- bare W(110), Mo(CO)6 adsorbed on a full inhibitor layer of N,N-dimethylaniline (bound by PhNMe2 → C8H10N* + ½ H2; 2.0 per nm²), 1.48 nm² cell: optB88-vdW//r²SCAN+rVV10 (remark: not checked against measurements) adsorption energy for molecular (undissociated) adsorption, negative if favourable -0.61 eV
- amorphous SiO₂ with a methylated surface, used as a model of SiOCH, having 2.8 Si-CH₃ and 1.4 OH per square nanometer, butyl(dimethylamino)dimethylsilane adsorbed, 1.45 nm² cell: ωB97M-V//r²SCAN+rVV10 (remark: not checked against measurements; one patch of a glass that a learned potential made; the slab may have a lower form) adsorption energy for molecular (undissociated) adsorption, negative if favourable -1.05 eV
- clean Ru(0001) surface, H2 adsorbed on a full inhibitor layer of bis(dimethylamino)dimethylsilane (bound by SiMe2(NMe2)2 → SiC6H17N2* + ½ H2; 1.9 per nm²), 1.57 nm² cell: optB88-vdW//r²SCAN+rVV10 (remark: r2SCAN+rVV10 missed its lab check on layers' densities and losses; the reference surface relaxed to a lower form) adsorption energy for molecular (undissociated) adsorption, negative if favourable -0.08 eV
- bare TiN(100) surface, MoOF4 adsorbed on a full inhibitor layer of aniline (bound by aniline → C6H6N* + ½ H2; 4.5 per nm²), less one molecule per cell,, 1.78 nm² cell: r²SCAN+rVV10 (remark: not checked against measurements) adsorption energy for molecular (undissociated) adsorption, negative if favourable -3.77 eV
- amorphous Si₃N₄ surface with 4.3 NH₂ nm⁻² and 4.3 NH nm⁻², bis(ethylcyclopentadienyl)ruthenium adsorbed on a full inhibitor layer of benzotriazole (bound by benzotriazole + NH2* → C6H4N3* + NH3; 3.4 per nm²), less one molecule per cell,, 1.16 nm² cell: ωB97M-V//r²SCAN+rVV10 (remark: not checked against measurements; one patch of a glass that a learned potential made; the slab has a lower form) adsorption energy for molecular (undissociated) adsorption, negative if favourable -1.34 eV
- amorphous Al2O3 with 7.2 OH per nm², acetylacetone (enol) adsorbed, 1.11 nm² cell: HSE06-D3(BJ)//r²SCAN+rVV10 (remark: not checked against measurements; one patch of a glass that a learned potential made; the slab has a lower form) adsorption energy for molecular (undissociated) adsorption, negative if favourable -1.39 eV